Calculated properties

compound; space group; case; method; remark; result; measured
hcp Zn; P63/mmc; -; SevenNet-l3i5 (machine-learned potential); without LO-TO splitting; top zone-centre optical mode 130 cm^-1; highest zone-centre phonon = 4.57 THz (hcp, 80 K, Γ3+ mode)
ordered NiGe0.125Si0.875; Pm, #6; +3% (100) biaxial strain; SevenNet-0 (machine-learned potential); -; atomic volume 12.6 Å3/atom; -
CrSSe; P3m1; -4.5% biaxial strain in the (0001) plane; SCAN; -; "density of states within about 0.2 eV of the Fermi energy 0.435 states/eV per atom; average Fermi velocity 4.198 10⁵ m/s; spin polarization near the Fermi level 66.96 %; largest on-site spin moment 2.671 μ_B"; -
NiClI; -; sheet, +2.4% biaxial strain in its plane; GGA-PBEsol; -; "mean distance to the closest neighbouring atom 2.524 angstrom; thickness between the outermost atoms 2.695 angstrom; shortest center-to-vertex distance in the Cl coordination polyhedron 2.465 angstrom; longest center-to-vertex distance in the Cl coordination polyhedron 2.465 angstrom"; -
FePt2Mn; Pmmm, #47; uniaxial ε_[010] = -3%, ε_⊥ = 0; PET-OMat-S (machine-learned potential); -; "E_strain 18.62 meV per atom; uniaxial stress (+ tensile, − compressive) -16.12 GPa"; -
ordered WSe1.5S0.5; -; sheet, biaxial in-plane strain ε = +1%; PET-OMAD-S (machine-learned potential); -; frequency of the lowest Γ-point optical mode (negative values denote imaginary frequencies) 98.74 cm^-1; -
fcc cobalt; -; -; GGA-PBE; -; "a-axis lattice constant 3.514 angstrom; D_calc 9.020 g cm⁻³; mean distance to the closest neighbouring atom 2.485 angstrom; shortest center-to-vertex distance in the Co coordination polyhedron 2.485 angstrom; longest center-to-vertex distance in the Co coordination polyhedron 2.485 angstrom"; a = 3.544 Å (αCo (fcc)), density = 8.8 g/cm³ (fcc, 298 K)
cubic perovskite BZO; -; uniaxial ε_[110] = -2.4%, ε_⊥ = 0; vdW-DF-cx; -; "E_strain 7.867 meV per atom; uniaxial stress (+ tensile, − compressive) -7.309 GPa"; -